## terlinguaite (Hg₂OCl), for T = 300 K
r2SCAN results
cubic forces at classical thermal displacements percent of harmonic: 22
four phonon percent of heat carrying phonons scattering: 19
tunnelling percent of conductivity: 17

## BiOSe (space group I4/mmm), n-type carriers
r2SCAN + spin-orbit coupling results
remark: The undoped crystal's own electrons and holes change the coefficient by 10 μV/K or more up to 10¹⁸ per cm³ at 600 K and up to 10¹⁹ at 900 K, and the second set's often at heavier doping and lower temperature too. Those values hang on the gap, and on giving electrons and holes the same relaxation time. r2SCAN usually makes a gap too narrow. HSE06 gives these bands a gap of 0.86 eV
highest power factor over relaxation time (300 K): 13 ×10¹⁰ W/(m K² s)
highest power factor over relaxation time (600 K): 34 ×10¹⁰ W/(m K² s)
highest power factor over relaxation time (900 K): 57 ×10¹⁰ W/(m K² s)

## InIrO₄ (space group P2₁/c), for T = 600 K
r2SCAN results
lattice thermal conductivity within one 100 nm grain (a): 4.9 W/(m K)
lattice thermal conductivity within one 100 nm grain (b): 5.0 W/(m K)
lattice thermal conductivity within one 100 nm grain (c): 5.8 W/(m K)

## NbNiSi (space group Pnma)
r2SCAN results
mean phonon frequency (Nb): 188 cm-1
mean phonon frequency (Ni): 204 cm-1
mean phonon frequency (Si): 358 cm-1